compound; system; method; remark; fragmentation energy into adsorbed clusters of 3 and 2 atoms [eV]
5-atom Mn cluster on CH3-terminated Si(111), with one CH3 per top-layer Si atom; most stable configuration found, no reaction with the surface; r2SCAN+rVV10; "this method missed its lab check; may include a change of the surface itself; includes a change of depth between the clusters; rests on an intact structure that is metastable against reacting with the surface; its magnetic state differs between methods"; 1.63